DFT results

Compound & Space group & Case & Method & Remark & Result \\
\hline
Ga in place of one Al atom in the top plane of the Al-terminated Al3Ta(110) surface & - & - & RPBE on rescaled rev-vdW-DF2 geometries & the same calculation in rev-vdW-DF2 missed its lab check on pure metals & E$_{form}$(Ga_Al) with respect to GaH$_{3}$(g) − 3/2 H$_{2}$(g) and solid Al -1.33 eV; segregation energy E$_{seg}$ with respect to the same type of site at a depth of 5.3 Å (negative if this site is favoured) -0.41 eV \\
single Y adatom on a free-standing pristine 1T-PtSe$_{2}$ monolayer & - & as adsorbed, periodic sheet model with 48 atoms & HSE06+rVV10 on r²SCAN+rVV10 geometries & - & absolute HOMO level on the vacuum scale, atom side -5.04 eV; LUMO energy relative to the vacuum level on the atom's side -4.21 eV \\
HCOOH adsorbate on the clean (110) face of rutile-structured SnO$_{2}$ & - & coverage 0.78 × 10¹⁴ cm⁻², molecular state & r²SCAN+rVV10 & at best metastable, as a reacted form is lower in r2SCAN+rVV10 & E$_{def}$,surf 0.16 eV; ΔE$_{def}$ of the adsorbate 0.12 eV; interaction energy between the distorted adsorbate and distorted surface -1.75 eV; dispersion component of the adsorption energy from the nonlocal correlation functional -0.21 eV; adsorption-induced change in zero-point energy 0.06 eV; harmonic wavenumber of the highest-frequency adsorbate mode 3648 cm⁻¹ \\
Si(111) surface with all other surface sites capped by H & - & reaction Cl* + H* → HCl(g) (recombinative desorption) at two neighbouring top atoms (Si-Cl and Ge-H), in-plane supercell area 1.15 nm² & rev-vdW-DF2//r²SCAN+rVV10 & r2SCAN+rVV10 missed its lab check on barriers; a state with two lone dangling bonds may have a lower, spin-polarized form; the saddle may be that of another motion & activation energy 2.39 eV; E$_{a}$,rev (from adsorbed products) 0.04 eV; overall energy barrier including desorption (largest rise from any state to a later one) 2.86 eV \\
HCl on the clean bixbyite In$_{2}$O$_{3}$(111) surface & - & coverage 0.56 per nm², reacted: split into Cl (on In) and H (on O), 1 Cl-H bond opened & rev-vdW-DF2//r²SCAN+rVV10 & not checked against measurements; other products may be lower & adsorption energy with surface reaction, referenced to the gas-phase molecule (exothermic negative) -2.44 eV \\
lone rhenium atom on a free-standing one-layer 1H-TaS$_{2}$ membrane with one missing S atom in the top face & - & adsorbed from above & rev-vdW-DF2 & the same calculation in r2SCAN+rVV10 missed its lab check & z (mid-plane of the sheet = 0) 1.71 Å \\
θ-copper dialuminide & - & substitutional Ge impurity at the Cu site & RPBE & not checked against measurements & defect relaxation volume 8.4 Å^3; formation energy sensitivity to equibiaxial tensile strain in the (001) plane, ∂E$_{form}$/∂ε -29 meV/%; dE_f/dε (uniaxial stress ∥ [100], tensile ε > 0) -9 meV/% \\
a-InGaO (In:Ga = 3:1) & - & O atom (bonded to 3 In and 1 Ga; 2.98 Å from the defect) at an O vacancy (charge 0; the missing O was bonded to 3 In; nearest metals In at 1.8 Å, In at 2.2 Å, In at 2.3 Å, In at 2.8 Å and Ga at 3.8 Å) & r2SCAN & not checked against measurements; a learned potential made the glass; with the core hole its sign may differ & initial-state oxygen 1s core-electron binding energy minus its mean value in the film without defects 0.11 eV; initial-state ΔBE(O 1s) vs. the same atom without the defect -0.11 eV \\
initially bare α-Al$_{2}$O$_{3}$(0001) slab carrying 10.2 adsorbed HCl per nm² & - & removal of one surface atom as H2O(g), 1.37 nm² slab cell & rev-vdW-DF2//r²SCAN+rVV10 & not checked against measurements; a rebuilt layer, which a real surface needn't reach; an upper bound & ΔE$_{removal}$ at the most favorable site found, with any ligands drawn from the surface 1.80 eV \\
clean Ge(001)-(2×1) apart from the reaction site & - & reaction Br* + H* → HBr(g) (recombinative desorption) at the two atoms of one dimer (Ge-Br and Ge-H), in-plane supercell area 2.56 nm² & RPBE//r²SCAN+rVV10 & not checked against measurements & ΔE to the non-interacting products (reaction energy) 1.44 eV \\
AlN (wurtzite), Lu content 33.3% of cation sites & - & zero pressure, one Al$_{32}$Lu$_{16}$N$_{48}$ SQS & PBEsol & the same calculation in r2SCAN+rVV10 missed its lab check & ion-clamped dielectric constant perpendicular to c 5.48; high-frequency dielectric constant parallel to the c axis 5.70 \\
3C-silicon carbide & - & interstitial B atom & DD-RSH-CAM & a lower state may be missing; a charge may not be stable; this method missed its lab check on levels & zero-phonon transition energy for hole capture by the q = +2 defect 1.53 eV; Franck-Condon shift d$_{FC}$ for capture of a hole by a center of charge +2 0.74 eV; mean phonon energy ħω for hole capture at q = +2 69 meV; lower-bound Huang-Rhys factor for capture of a hole by the defect with charge +2 10.7; classical barrier height E$_{b}$ for nonradiative h⁺ capture at q = +2 0.21 eV; luminescence band maximum for radiative capture of a hole by the defect with charge +2 0.79 eV \\
reaction Ru(EtCp)(dmpd)* + O* → Ru(cyclo[C(CHCH3)CHCHCHCH])(dmpd)* + OH* on Ru(0001) precovered with 7.5 O per nm² & - & 1.59 nm² cell, dmpd: 2,4-dimethylpentadienyl & harmonic transition-state theory on RPBE//rev-vdW-DF2 & the barrier may be too high, as the path starts above the reactants' lowest state; may be too fast, as any rise to the separated fragments isn't counted & lg(k$_{f}$/s⁻¹) at 200 °C, site-normalised, unit coverages 6.1; lg(k$_{f}$/s⁻¹) at 300 °C, site-normalised, unit coverages 7.5; lg(k$_{f}$/s⁻¹) at 400 °C, site-normalised, unit coverages 8.5 \\
cubic boron phosphide & - & interstitial F atom, chemical potentials referenced to the elemental phases & r²SCAN with HSE06 band edges & a lower state may be missing; not checked against measurements & ΔH$_{f}$ (E$_{F}$ = E$_{VBM}$ + E$_{g}$/2) 1.52 eV; lowest-formation-energy charge state at midgap 1 e \\
non-crystalline SiO$_{2}$ carrying 4.1 Si-CH$_{3}$ terminations per nm² of surface & - & F atom (in F2N; bonded to N; one of 2 alike) of reacted NF3 (split into CH3F2N (with CH3 from the slab, with no bond to the surface) and F (on Si)), adsorbed at a surface density of 0.69 × 10¹⁴ per cm² & HSE06 ΔSCF on r²SCAN+rVV10 geometries & its lab check passed, but had no case like this; one small patch, and a learned potential made the glass; other products may be lower & F 1s binding energy (referenced to the vacuum level of the adsorbate-free surface, calibrated to one measured line) 692.49 eV \\
perovskite SrHfO$_{3}$ with 1 Hf replaced by Al and 1 O by F in a supercell of 8 formula units & - & lowest-energy config. found, stress = 0, SG P1, pseudocubic a ≤ b ≤ c & r²SCAN+rVV10 & not checked against measurements; includes local shifts around the defects & average polar displacement of Hf along a 0.000 Å; mean polar displacement Δ_Hf along b 0.004 Å; mean Hf polar displacement ⟨u$_{c}$⟩ 0.027 Å; ionic polarisation (point-charge model, formal valences) 2.0 μC cm⁻² \\
an isolated pair of neutral V and Cr atoms & - & lowest electronic state found, relative to the separate atoms & scalar-relativistic LDA & not checked against measurements & potential energy of interaction with the atoms 0.5 Å apart 1020.9 eV; potential energy of interaction with the atoms 0.6 Å apart 520.1 eV; potential energy of interaction with the atoms 0.7 Å apart 272.1 eV; potential energy of interaction with the atoms 0.8 Å apart 146.9 eV; potential energy of interaction with the atoms 0.9 Å apart 80.90 eV; potential energy of interaction with the atoms 1 Å apart 43.70 eV \\
a-Si$_{3}$N$_{4}$ with an areal density of 4.3 per nm² for NH$_{2}$ and 4.3 per nm² for NH & - & MoCl5 adsorbed on a full inhibitor layer of CF3C2H4SH (bound by CF3C2H4SH + NH2* → C3H4SF3* + NH3; 3.4 per nm²), in-plane cell area 1.16 nm² & transition-state theory on optB88-vdW//r²SCAN+rVV10 & not checked against measurements; one patch of a glass that a learned potential made; the slab has a lower form; with estimated vibrations & activation energy for molecular desorption from the Arrhenius equation at 400 °C 0.64 eV; 250 °C rate constant for desorption as the intact molecule, as log10(k/s⁻¹) 10.3; 400 °C rate constant for desorption as the intact molecule, as log10(k/s⁻¹) 11.7; 550 °C rate constant for desorption as the intact molecule, as log10(k/s⁻¹) 12.6 \\
gas-phase EI fragmentation pathway PtOBr + e⁻ → PtBr + O⁺ + 2e⁻ & - & - & ωB97M-V//ωB97X-D3(BJ) & not checked against measurements; a ground state's spin is unsure; spin-contaminated & thermochemical reaction threshold ΔE(0 K) 17.31 eV \\
gaseous FeO(OH)2 & - & name: dihydroxooxoiron & binary-encounter-Bethe (BEB) theory on Hartree-Fock orbitals with an ωB97M-V threshold & not checked against measurements; its ionization threshold is unsure; Hartree-Fock's electronic state may differ from DFT's & total cross section for ionization by electron impact at 100 eV 7.44 Å²; total cross section for ionization by electron impact at 200 eV 6.69 Å²; total cross section for ionization by electron impact at 500 eV 4.39 Å²; total cross section for ionization by electron impact at 1000 eV 2.80 Å² \\
zircon (ZrSiO$_{4}$) & - & interstitial H atom & r2SCAN & - & QTAIM charge of the H atom with the defect in the +1 charge state 0.64 e; QTAIM charge of the H atom with the defect in the -1 charge state -0.75 e \\
monoclinic hafnium oxide & P2$_{1}$/c & interstitial N atom, spin magnetic moments of 0 and 1 μB in charge states -1 and -2, respectively & r2SCAN & one charge is never the lowest (negative U); this method missed its lab check & double acceptor level (−1/−2) above E$_{v}$ 3.49 eV; double acceptor level (−1/−2) below E$_{c}$ 1.09 eV \\
hydroxylated m-ZrO$_{2}$($\bar{1}$11) slab with 4.5 bridge-bonded OH per nm² of surface & - & surface Zr atom (bonded to 6 O, and to O of the adsorbate; 1.6 Å below the adsorbate-free surface's top heavy atom) beside reacted BuPO3H2 (split into C4H10O3P (on Zr) and H (on O)), adsorbed at a surface density of 0.75 × 10¹⁴ per cm² & PBEsol ΔSCF on r²SCAN+rVV10 geometries & its lab check passed, but had no case like this; its calibration, in a metal, may not carry over; other products may be lower; less sure for a transition metal in a compound & Zr 3d5/2 binding energy (referenced to the vacuum level of the adsorbate-free surface, calibrated to one measured line) 185.57 eV \\
vapor-phase conversion of Ni(PF$_{3}$)$_{3}$ into NiHI(PF$_{3}$)$_{3}$ via HI oxidative addition & - & - & ωB97M-V//ωB97X-D3(BJ) & this method missed its lab check on activation energies & ΔH$_{TS}$ (298 K, singlet, step 2 of 2, vs. separated reactants) -54.8 kJ mol⁻¹ \\
Zr-substitutional Cr in freestanding ML 1T-ZrSe$_{2}$ & - & - & dielectric-dependent range-separated hybrid r²SCAN & a shallow level, mostly set by the cell's size; depends on the cell's size; such values missed their lab check & acceptor level (0/−1) above E$_{v}$ 0.50 eV; acceptor level (0/−1) below E$_{c}$ 1.32 eV; Fermi-level position of the 0/-1 charge-state transition, with the vacuum level as zero -5.99 eV \\
beta-gallium oxide & C2/m & oxygen vacancies, fourfold-coordinated O site, neutral, defect concentration 1×10²⁰ cm⁻³, directionally averaged & HSE06 (partly with r²SCAN force constants) + T-matrix and Boltzmann transport & the same calculation in r2SCAN missed its lab check; a lower structure may have been missed; this charge state may not be the stable one & phonon heat conductivity at a temperature of 200 K 20.9 W/mK; phonon heat conductivity at a temperature of 400 K 10.3 W/mK; phonon heat conductivity at a temperature of 600 K 6.94 W/mK \\
dissociation step *Sc(C$_{2}$H$_{4}$)I$_{2}$ → *ScI$_{2}$ + *C$_{2}$H$_{4}$ on the (111) facet of Al$_{3}$Sc terminated by both Al and Sc & - & - & rev-vdW-DF2 & this method missed its lab check & forward activation barrier from the adsorbed reactant 0.51 eV \\
gas-phase dissociative electron attachment e⁻ + SnMe3(NC4H8) → SnMe2(NC4H8)⁻ + CH3 & - & ligand: pyrrolidino & ωB97M-V//ωB97X-D3(BJ) & not checked against measurements & thermochemical reaction threshold ΔE(0 K) 1.11 eV \\
(10$\bar{1}$5) TB in WC-type MoP & - & - & PBEsol & not checked against measurements; a lower structure may exist & ideal work of separation 3.88 J/m^2 \\
gaseous ScH2 & - & name: scandium dihydride & ωB97X-D3(BJ) & - & mode 1 harmonic frequency (3 modes sorted low to high) 471 cm⁻¹; mode 2 harmonic frequency (3 modes sorted low to high) 1481 cm⁻¹; mode 3 harmonic frequency (3 modes sorted low to high) 1505 cm⁻¹ \\
reaction Ru(acac)3* → Ru(CH3C(O)CC(CH3)O)(acac)2* + H* on Al-terminated RuAl(100) & - & acac: acetylacetonate & rev-vdW-DF2 & this method puts whole depositions too far uphill; close to its periodic image, so may depend on the cell's size & energy of reaction with all species adsorbed separately -2.51 eV \\
two-atom system of uncharged Y and Rh in free space & - & state: lowest found, ratio: interaction energy / unscreened nuclear repulsion energy & scalar-relativistic r²SCAN & not checked against measurements & screening function of the repulsive pair potential at 0.7 Å 0.0238; screening function of the repulsive pair potential at 0.8 Å 0.0164; screening function of the repulsive pair potential at 0.9 Å 0.0110; screening function of the repulsive pair potential at 1 Å 0.00723; screening function of the repulsive pair potential at 1.1 Å 0.00476; screening function of the repulsive pair potential at 1.2 Å 0.00309 \\